First-principles data

Formula	Case	Functional	Remark	ΔE_seg of the lowest-energy segregation site vs. the most stable bulk Mo site (negative = favourable) [eV]
H in the core of the Σ5 (001) CSL twist boundary in bcc Mo	1.01 solute atoms per nm²	DFT (r2SCAN)	this method missed its lab check	-0.91